Calculated properties

Calculations on HgZnS2 (P3m1) with MS2 yield a reciprocal of the direction-averaged inverse hole effective mass of 0.262 m0. With GGA-PBEsol, we obtain for tetragonal copper mercury aluminum sulfide (CuHg<sub>2</sub>AlS<sub>4</sub>) (I-42m, tetragonal) (remark: doubtful: the gap is so narrow that the bands may be inverted) a reciprocal of the direction-averaged inverse hole effective mass of 0.170 m0. Calculations on monoclinic Cd<sub>2</sub>Ba<sub>4</sub>Sb<sub>3</sub>P (Cm, monoclinic) with r²SCAN yield a reciprocal of the direction-averaged inverse hole effective mass of 0.397 m0. Calculations on tetragonal zinc tin selenide (Zn<sub>2</sub>SnSe<sub>4</sub>) (P-42m, tetragonal) with HISS+SOC yield a reciprocal of the direction-averaged inverse hole effective mass of 0.350 m0. Calculations on triclinic ZnMg<sub>5</sub>TeS<sub>2</sub>Se<sub>3</sub> (P1, triclinic) with OFR2 yield a reciprocal of the direction-averaged inverse hole effective mass of 0.673 m0 and a Mg<sub>5</sub>ZnS<sub>3</sub>Se<sub>3</sub>–Mg<sub>5</sub>ZnTe<sub>3</sub>Se<sub>3</sub> mixing energy (R3 endmembers as reference) of 1.114 meV/atom. With rev-vdW-DF2, we obtain for Rb2NaInBr4 (P2/m) (remark: doubtful) a reciprocal of the direction-averaged inverse hole effective mass of 1.399 m0. With GGA-PBEsol, we obtain for In3Al2As5 (Imm2) a reciprocal of the direction-averaged inverse hole effective mass of 0.083 m0, a shear modulus (VRH average) of 31.28 GPa, a Young's modulus (Voigt–Reuss–Hill average) of 80.31 GPa, a polycrystalline Poisson's ratio ν (Hill average) of 0.284 and an empirically estimated Vickers hardness of 4.723 GPa. With vdW-DF-cx, we obtain for monoclinic barium strontium lead telluride (Ba<sub>2</sub>SrPbTe<sub>4</sub>) (P2/m, monoclinic) a reciprocal of the direction-averaged inverse hole effective mass of 0.532 m0. With HISS, we obtain for orthorhombic Al<sub>6</sub>Os<sub>2</sub>FeTi<sub>2</sub>Hf (Imm2, orthorhombic) (remark: doubtful) a reciprocal of the direction-averaged inverse hole effective mass of 0.527 m0. With mBJ, we obtain for orthorhombic AlGa<sub>3</sub>N<sub>2</sub>P<sub>2</sub> (Cmm2, orthorhombic) (remark: doubtful) a reciprocal of the direction-averaged inverse hole effective mass of 0.421 m0. Calculations on monoclinic HfSe<sub>2</sub>IBr (C2, monoclinic) with BEEF-vdW yield a reciprocal of the direction-averaged inverse hole effective mass of 2.459 m0 and a HfSe<sub>2</sub>I<sub>2</sub>–HfSe<sub>2</sub>Br<sub>2</sub> mixing energy (C2/m endmembers as reference) of 8.251 meV/atom. Calculations on Sn2ZrS4Se2 (P3m1) with LDA yield a reciprocal of the direction-averaged inverse hole effective mass of 0.294 m0. Calculations on Cs2LiAg3Cl4I2 (P1) with r²SCAN (remark: doubtful) yield a reciprocal of the direction-averaged inverse hole effective mass of 2.226 m0. With r2SCAN+D3(BJ), we obtain for trigonal zirconium tin selenide (ZrSn<sub>2</sub>Se<sub>6</sub>) (P-3m1, trigonal) a reciprocal of the direction-averaged inverse hole effective mass of 0.312 m0. With r2SCAN+D3(BJ), we obtain for rhombohedral Cu<sub>2</sub>TeI<sub>6</sub> (R-3, rhombohedral) (remark: doubtful) a reciprocal of the direction-averaged inverse hole effective mass of 0.651 m0. With r2SCAN+SOC, we obtain for monoclinic Tl<sub>2</sub>KRbBr<sub>2</sub>Cl<sub>2</sub> (P2/m, monoclinic) (remark: doubtful) a reciprocal of the direction-averaged inverse hole effective mass of 1.232 m0. Calculations on triclinic silver mercury iodide (AgHg<sub>2</sub>I<sub>5</sub>) (P1, triclinic) with r²SCAN yield a reciprocal of the direction-averaged inverse hole effective mass of 1.262 m0. With TASK, we obtain for HfZr2S2Se4 (P3m1) a reciprocal of the direction-averaged inverse hole effective mass of 0.331 m0. With LDA, we obtain for CsKLi4LaAcAs4 (Cm) a reciprocal of the direction-averaged inverse hole effective mass of 0.349 m0. With r²SCAN, we obtain for orthorhombic Ba<sub>2</sub>As<sub>2</sub>O<sub>7</sub> (barium pyroarsenate) (Imma, orthorhombic) a reciprocal of the direction-averaged inverse hole effective mass of 1.477 m0 and a max. Γ phonon freq. (computed cell) of 810.9 cm^-1. Calculations on Te5Se3O16 (Pm) with LDA yield a reciprocal of the direction-averaged inverse hole effective mass of 1.204 m0. Calculations on trigonal ZnRbSbI<sub>6</sub> (P312, trigonal) with GGA-PBEsol (remark: doubtful) yield a reciprocal of the direction-averaged inverse hole effective mass of 2.714 m0. With r²SCAN, we obtain for BaSrBiAsO6 (R3) a reciprocal of the direction-averaged inverse hole effective mass of 0.857 m0. Calculations on cubic magnesium scandium iridium germanide (MgScIrGe) (F-43m, cubic) with LDA yield a reciprocal of the direction-averaged inverse hole effective mass of 0.443 m0.